Computed values

r2SCAN predicts that WRh3 (P6_3/mmc, #194) has a W 5d projected DOS at the Fermi level (states/eV per W atom) of 0.40 and a Rh 4d projected DOS at the Fermi level (states/eV per Rh atom) of 0.84.